First-principles data

Within DFT-r2SCAN, Zr5AgSb3 (space group #193) is found to have an interband ε2 averaged over 800–2500 nm of 36. Within GW (G₀W₀@r²SCAN), Mg2Ti3O8 (space group #186) is found to have a calculated direct band gap of 5.06 eV, a Z factor at the valence band edge of 0.74 and a quasi-particle pole strength at the conduction band bottom of 0.74. Within r²SCAN+rVV10, Ce4RuAt5 (space group #12) is found to have an electron DOS effective mass of 5.0 mₑ, a NC (300 K) of 2.8e+20 per cm³, an energy of the next same-spin conduction band above the lowest conduction band of 0.01 eV, a mh* of 2.0 mₑ, a DOS effective mass m*_DOS (holes) of 2.1 mₑ and a Nv at 300 K of 7.4e+19 per cm³. Within DFT-r2SCAN, Ni2Pd9Bi (space group #123) is found to have an electronic DOS at the Fermi energy of 0.88 per eV per atom. Within r²SCAN+rVV10, Rb4Hf3S14 (space group #15) is found to have an energy above hull (E_hull) of 0.0 meV/atom, a cohesive energy of 4.46 eV atom⁻¹, a ρ_calc of 4.02 g/cm³ and an E_form (SOC) of -1.293 eV atom⁻¹. Ca3Ga5 (space group #63) was studied in DFT-r2SCAN, where its reflectance (λ = 450 nm) equals 61 %, its reflectance (λ = 550 nm) equals 55 %, its reflectance (λ = 633 nm) equals 56 % and its reflectance (λ = 650 nm) equals 56 %. CsRbSn2Sb2 (space group P3m1) was studied in r²SCAN+rVV10, where its electron DOS effective mass equals 0.12 mₑ, its NC (300 K) equals 1.1e+18 per cm³, its energy separation to the next conduction band equals 0.41 eV, its mh* equals 0.31 mₑ, its DOS effective mass m*_DOS (holes) equals 0.78 mₑ and its Nv at 300 K equals 1.7e+19 per cm³. Ge2PoO6 (space group #162) was studied in DFT-r2SCAN, where its energy above hull (E_hull) equals 0.0 meV/atom, its cohesive energy equals 4.58 eV atom⁻¹, its ρ_calc equals 7.34 g/cm³ and its E_form (SOC) equals -1.500 eV atom⁻¹. NaOsO3 (space group #146) was studied in DFT-r2SCAN, where its E_form equals -1.35 eV atom⁻¹. CaAgSnTe3 (space group #11) was studied in r²SCAN+rVV10, where its electron occupation of the 4d subshell per silver atom equals 9.9, its normalized first moment of the occupied Ag 4d projected density of states about EF equals -4.45 eV, its electron occupation of the 5s subshell per tin atom equals 1.7, its normalized first moment of the occupied Sn 5s projected density of states about EF equals -6.37 eV, its electron occupation of the 5p subshell per tin atom equals 2.0 and its electron occupation of the 5s subshell per tellurium atom equals 1.8. Within DFT-HSE06, Bi2MgO5 (space group Cmcm) is found to have a calculated band gap including spin-orbit coupling of 0.00 eV. LaIrF6 (space group #163) was studied in DFT-r2SCAN, where its calculated slope of the minimum direct gap vs. ln(V/V0) equals -0.33 eV and its K equals 17.4 GPa. Ca3PI3 (space group P21/m) was studied in r²SCAN+rVV10, where its calculated Eg equals 2.20 eV. C5H9N2O8Y (space group #20) was studied in r²SCAN+rVV10, where its calculated Eg equals 5.10 eV. Hf3Pd2Zn3 (space group P-62m) was studied in DFT-r2SCAN, where its C_abs/V of a small sphere in water (400–700 nm) equals 16 μm²/μm³ and its C_abs/V of a small sphere in water (700–1350 nm) equals 4.6 μm²/μm³. B2 MgTl was studied in DFT-r2SCAN, where its average Mg Bader charge equals 1.43 e and its average Tl Bader charge equals -1.43 e. SrBi2HfO6 (space group R3) was studied in DFT-r2SCAN, where its ab-plane effective electron mass equals 1.2 mₑ and its effective electron mass in the c direction equals 0.74 mₑ. SrPd2F8 (space group C2/m) was studied in DFT-r2SCAN, where its effective electron mass in the c direction equals 1.1 mₑ and its effective electron mass along a* equals 40 mₑ. Within r²SCAN+U, CuFe3(PO4)4 (space group Pm) is found to have a magnetic moment on the copper atom of -1.00 μ_B. YRhBC (space group #129) was studied in DFT-r2SCAN, where its size of the B NMR quadrupolar coupling CQ equals 1.86 MHz, its highest NQR transition frequency for B equals 0.929 MHz, its zz component of the C electric-field-gradient tensor in its principal axis system equals -2.71 ×10²¹ V/m² and its C quadrupolar asymmetry parameter ηQ equals 0.00. Within DFT-r2SCAN, Hf2Zr (space group I4/mmm) is found to have a CIE L* of 77, an a* of 4, a CIE 1976 b* coordinate of 4 and a C* (CIELAB color) of 5. Within DFT-r2SCAN, HfFe3Zn9 (space group #12) is found to have a mean atomic volume of 14.1 Å³/atom. Mg3IrPd2Sn3 (space group #189) was studied in DFT-r2SCAN, where its C11 equals 154 GPa, its C12 equals 94.6 GPa, its C13 equals 70.7 GPa, its C33 equals 112 GPa and its C44 equals 13.5 GPa. Ti5Pd4Cu (space group #47) was studied in DFT-r2SCAN, where its shear elastic modulus equals 59.8 GPa, its elastic modulus equals 159 GPa, its Poisson ratio (ν) equals 0.33, its ρ_calc equals 7.98 g/cm³, its K equals 156 GPa and its universal anisotropy index A^U equals 1.1. NH4K5Zn4Sn5S17 (space group #119) was studied in r²SCAN+rVV10, where its calculated direct band gap equals 1.95 eV and its calculated band gap including spin-orbit coupling equals 1.88 eV. CaCu2Al2 (space group #129) was studied in DFT-r2SCAN, where its ε2 at 3 eV excluding the intraband (Drude) term equals 4.9 and its ε2 at 5 eV excluding the intraband (Drude) term equals 5.5. Ca3Ni8Zn (space group #160) was studied in DFT-r2SCAN, where its net magnetization equals 0.13 T and its spin polarisation P(EF) equals -56 %. Within DFT-HSE06, CsGdMgSe3 (space group #63) is found to have a calculated direct band gap of 3.37 eV. Within DFT-r2SCAN, LaPtAgAl2 (space group P4/nmm) is found to have a mean La Bader volume of 22.2 Å3, a mean Pt Bader volume of 34.7 Å3, a mean Ag Bader volume of 25.4 Å3 and a mean Al Bader volume of 9.9 Å3. Within DFT-r2SCAN, Ca2CoRh4B4 (space group #69) is found to have a reflectance (λ = 450 nm) of 47 %, a reflectance (λ = 550 nm) of 52 %, a reflectance (λ = 633 nm) of 54 % and a reflectance (λ = 650 nm) of 54 %. Within DFT-r2SCAN, recoil-free γ-ray resonance absorption by antimony-121 in Ti2Mn3Sb2 (space group #160) is found to have an average isomer shift relative to InSb of 2.69 mm/s. Ca4RhIr (space group #15) was studied in DFT-r2SCAN, where its unscreened plasma frequency equals 2.58 eV, its RMS Fermi velocity equals 4.12 ×10⁵ m/s, its ρ0λ product equals 32.5 ×10⁻¹⁶ Ω m², its min. plasma freq. equals 2.14 eV, its largest principal plasma frequency equals 3.02 eV and its resistivity–mean free path product along the best axis equals 25.4 ×10⁻¹⁶ Ω m².